Within HSE06, the vacancy–Sr complex (V_O–Sr_Hf) in HfZrO₄ [Pc] (polar orthorhombic phase, Hf and Zr in alternate (001) planes, charge -1, spin 1/2, on the O site with 2 Hf and 1 Zr at a mean 2.11 Å, about C1 symmetry, nucleus: O with 2 Hf at 2.09 to 2.33 Å and 2 Zr at 2.16 to 2.24 Å, 2.24 Å from the atom with the most spin) is found to have an isotropic ¹⁷O hyperfine coupling a of -15.2 MHz, an axial ¹⁷O hyperfine coupling b (A∥ = a + 2b) of -4.89 MHz, a net spin on the atom (in its Voronoi cell) of 0.080 electrons, a net s spin on the atom (in its PAW sphere) of 0.002 electrons and a net p spin on the atom (in its PAW sphere) of 0.018 electrons.

Within PBEsol on HSE06 geometries, Mg at the Al position in theta-Al₂O₃ (charge 0, spin 1/2, on the Al site with 6 O at a mean 1.93 Å, about C1 symmetry, nucleus: O with 3 Al at 1.77 to 1.89 Å, 3.08 Å from the atom with the most spin) (remark: HSE06, which gave the structure, may spread the hole too far) is found to have an isotropic ¹⁷O hyperfine coupling a of -3.06 MHz, an axial ¹⁷O hyperfine coupling b (A∥ = a + 2b) of -6.89 MHz, a quadrupole coupling eQVzz/h of ¹⁷O of 2.08 MHz and a net spin on the atom (in its Voronoi cell) of 0.043 electrons.

Within r2SCAN on HSE06 geometries, the Li–Cu complex (Liᵢ–Cu_Zn) in ZnO (charge +1, spin 1/2, about C1 symmetry, nucleus: O with 1 Cu at 1.89 Å and 3 Zn at 1.98 to 2.04 Å, 1.89 Å from the atom with the most spin) (remark: in a test radical the isotropic part was over 25% off the all-electron value) is found to have an isotropic ¹⁷O hyperfine coupling a of -27.6 MHz and an axial ¹⁷O hyperfine coupling b (A∥ = a + 2b) of -16.7 MHz.

Rh at the Hf position in monoclinic HfO₂ [P2₁/c] (charge +1, spin 1, about C1 symmetry, nucleus: O with 1 Rh at 2.03 Å and 3 Hf at 2.17 to 2.30 Å, 2.03 Å from the atom with the most spin) was studied in PBEsol on HSE06 geometries, where its isotropic ¹⁷O hyperfine coupling a equals 0.48 MHz, its axial ¹⁷O hyperfine coupling b (A∥ = a + 2b) equals 2.56 MHz, its quadrupole coupling eQVzz/h of ¹⁷O equals -4.03 MHz and its net spin on the atom (in its Voronoi cell) equals 0.053 electrons.